crystal, case, method, remark, "log10 of the pre-exponential factor in s⁻¹ at 25 °C, including the zero-point contribution", decadic logarithm of the rate coefficient in s⁻¹ for a molecule in the site neighbouring the bond at 400 °C, reaction rate per bond at 400 °C in equilibrium with a gas reservoir at 1 bar (log10 of the value in s⁻¹), "log10 of the pre-exponential factor in s⁻¹ at 400 °C, including the zero-point contribution", decadic logarithm of the rate coefficient in s⁻¹ for a molecule in the site neighbouring the bond at 900 °C, reaction rate per bond at 900 °C in equilibrium with a gas reservoir at 1 bar (log10 of the value in s⁻¹)
"P-doped silica glass (PSG, atomic P/Si = 1/8, Si32P4O74 supercell)", "reaction P=O + HCl → P(Cl)-OH of one molecule with one P=O bond, attack on P at one representative 1.45 Å double bond whose O is attached to 1 P, with P–O distances of 1.45, 1.55, 1.55 and 1.59 Å around the attacked atom", transition-state theory on r²SCAN+rVV10, "not checked against measurements; the glass is a bond-switching model; rough, as the saddle's unstable mode wasn't resolved; no tunnelling or back reaction", 11.3, 0.8, -4.5, 12.0, 5.8, -0.3
porous organosilicate glass (SiCOH) with a CH3:Si ratio of 2:3 (Si27C18O45H54 model), "reaction Si-CH3 + CH3OH → Si-OCH3 + CH4 of one molecule with one Si-CH3 bond, site selected as typical, Si–C distance 1.83 Å, first shell of 3 O and 1 C for the attacked Si, 3 H and 1 Si for the leaving C, Si–C–neighbor angles 110°, 110°, 112°", transition-state theory on r²SCAN+rVV10, not checked against measurements; the glass is a bond-switching model; no tunnelling or back reaction, 13.5, -3.4, -6.8, 12.3, 2.9, -1.6